PBEsol+DMFT run on CaMn2NP (Cmcm), (100) surface, 5.3 Å film finished: calculated band gap = 0.00 eV
r2SCAN run on SrPdTe (I4₁md) (remark: doubtful: the gap is so narrow that the bands may be inverted) finished: electron effective mass = 0.82 electron masses
rVV10 run on LiMgPtSb (F-43m), neutral antisite Pt on the Sb sublattice, 32-atom supercell, referenced to the pure elements (remark: doubtful: it includes the strain energy of another functional's geometry) finished: formation energy = -1.03 eV
LDA run on CsTl₂NbTe₃Se (Cm) (remark: doubtful: it includes the strain energy of another functional's geometry) finished: energy of mixing from CsTl2NbTe4 and CsTl2NbSe4 in the I-42m structure = -3.735 meV/atom